Calculated properties

[HSE] SnCN2 in P6_3/mmc (remark: doubtful): computed electronic band gap = 0.5 eV
[GW (G₀W₀@HSE06)] BClBrI in P2_1/m, +1% (010) biaxial strain, out-of-plane dimension fixed: computed electronic band gap = 6.7 eV
[HSE12s] W2Pt2Se5Te3 in P3m1: computed electronic band gap = 0.0 eV
[GGA-PBEsol] MnRuIrGa in R3m: computed electronic band gap = 0.0 eV
[TASK] BeZn2Se2Te in P3m1: computed electronic band gap = 2.0 eV
[HSE] Co3PtCu2 in Amm2, in the Co3NiCu2 lattice: computed electronic band gap = 0.0 eV
[HSE] WNb3S7Te in Pm, at 3 GPa: computed electronic band gap = 0.0 eV
[DFT-LDA] MgTi2O4 in Cmcm, (001) in-plane biaxial strain of +3%: computed electronic band gap = 0.0 eV